Crystal & Symmetry & System & Theory & Density of states within about 0.4 eV of the Fermi level [states/eV per atom] \\
\hline
ordered W0.25Mo0.75Te2 & Pm & pressure: 2 GPa & optB88-vdW & 0.350 \\